Computed values

DFT-HSE06 predicts that an As vacancy near the HfO2/In-terminated InAs(001) interface (8.1 Å into the InAs from interface 1, the upper cation-terminated (001) face of InAs against HfO2, at a site bonded to 4 In) (remark: one site in one model; one charge is only metastable; this method missed its lab check) has a defect transition level above the valence band of InAs for charge -1 → -2, without lattice relaxation after the transition of 1.31 eV, a lattice relaxation energy following the vertical -1 → -2 transition of 0.13 eV, a defect transition level above the valence band of InAs for charge -2 → -1, without lattice relaxation after the transition of 1.03 eV, a lattice relaxation energy following the vertical -2 → -1 transition of 0.15 eV and a mass-weighted atomic displacement on charge capture or emission, ΔQ (-1/-2) of 3.8 amu^½ Å.